Simulation summary

[LAK on r²SCAN geometries] InGaZnO4 (amorphous), Zn atom (bonded to 4 O; to 3 O without the defect; 2.28 Å from the defect) at interstitial H (charge -1; as a hydroxyl; nearest metals Zn at 2.3 Å, Zn at 2.5 Å, Ga at 2.6 Å, Zn at 2.6 Å and Ga at 2.7 Å) (remark: such values missed their lab check; a learned potential made the glass; metals trap two of the electrons, and in HSE06 such forms are almost never as stable as charge +1): ⁶⁷Zn quadrupole coupling C_Q (eQV_zz/h) = 9.8 MHz